{"formula": "InSn₃Te₄", "sg": "P4/mmm", "case": "V(In)[0], simulation box of 32 atoms", "xc": "DFT (r2SCAN)", "density of states within about 0.4 eV of the Fermi level [states/eV per atom]": 0.245}
{"formula": "YInAl2N4", "sg": "I-4", "case": "neutral Al vacancy (site 1 of 2), 40-atom cell", "xc": "DFT (PBEsol)", "net spin moment of the cell [μB]": 3, "largest spin moment on one atom [μB]": 0.457}
{"formula": "La4AuBr5", "sg": "C2/m", "case": "(010) surface, 4.1 Å film", "xc": "DFT (PBEsol)", "density of states within about 0.2 eV of the Fermi level [states/eV per atom]": 0.664}
{"formula": "Ti₂TaMo₆", "sg": "C2/m", "case": "V(Ti)[0], simulation box of 27 atoms", "xc": "DFT (r2SCAN)", "density of states within about 0.4 eV of the Fermi level [states/eV per atom]": 0.793}
{"formula": "Ga2GeBi", "sg": "I-42d", "case": "(110) surface, 8.5 Å film", "xc": "DFT (r2SCAN)", "density of states within about 0.2 eV of the Fermi level [states/eV per atom]": 0.128}
{"formula": "In₂SSe₂", "sg": "C2/m", "case": "free-standing 2D crystal, 1 ML", "xc": "r2SCAN+rVV10", "theoretical smallest direct gap [eV]": 1.989}
{"formula": "Fe2Co3Ni4", "sg": "C2/m", "case": "(001) surface, 10.5 Å film", "xc": "HISS", "theoretical band gap [eV]": 0.00}
{"formula": "Hf2MnCo3", "sg": "P63/mmc", "case": "Nb substituting for Hf, 1 in 12", "xc": "DFT (PBEsol)", "remark": "not the ground state", "substitution energy [eV]": 0.54}